BaLu$_2$Se$_4$ in #62 / the study of doping limits (r2SCAN+rVV10, against HSE06's band edges) / lowest Fermi level attainable by p-type doping, referenced to the VBM -0.68 eV / upper limit of the Fermi level under n-type doping, measured down from the CBM -1.10 eV
Cs$_4$MgAl$_3$Si$_4$ in #111 / DFT (r2SCAN) / net spin moment 0.00 Bohr magnetons per atom
Be4BPS4 in R3m, start: r²SCAN / G₀W₀@r2SCAN / minimum direct gap from r²SCAN-based G₀W₀ 4.76 eV / direct QP gap minus fundamental QP gap (G_0W_0 from r2SCAN) 0.89 eV
Sc$_2$O$_3$ in #60, fluorine interstitial / the study of a defect (r2SCAN, against HSE06's band edges) / mid-gap defect formation energy in the most favourable chemical-potential limit 1.91 eV / fluorine interstitial defect formation energy relative to the pure element, with the Fermi level at midgap -1.41 eV